Na2LiRuF6 (P21/c) / r2SCAN / total magnetic moment per atom: 0.10 μB per atom
Zr3C2N (C2/c) / r2SCAN / lightness in the CIE L*a*b* color space: 60 / color coordinate a*: -3 / CIE 1976 b* coordinate: -8 / CIELAB chroma C*: 9
RuAs3 (P-1) / r2SCAN shifted to the HSE06 gap / computed onset energy in excess of the band gap Eg: 0.14 eV / direct optical absorption onset E_onset at 10 μm⁻¹: 1.88 eV / coefficient of direct absorption for 589 nm light: 16 per μm / photovoltaic efficiency limit of a 0.5 μm film from direct optical transitions: 27.2 %
PaI2Br2 (Pbam) / r2SCAN+rVV10 / energy above hull (E_hull): 55 meV/atom / E_coh: 3.90 eV/atom / density: 5.39 g/cc / formation energy with SOC: -1.345 eV/atom
SrCaAu4Zn2 (R-3m) / r2SCAN / computed band gap Eg: 0.00 eV
Ce2CdN2Se2 (P42/nmc) / r2SCAN / basal-plane hole effective mass: 0.70 mₑ / effective mass of holes in the c direction: 1.4 mₑ
CaY2In3 (P4/mmm) / r2SCAN / Re(ε) at 633 nm: -0.64 / imaginary part of the relative permittivity at 633 nm: 27
MgP8N14 (Cmcm) / r2SCAN shifted to the HSE06 gap / index of refraction for a-polarized light (589 nm): 2.02 / refractive index n along [010] at λ = 589 nm: 2.01 / index of refraction for c-polarized light (589 nm): 2.02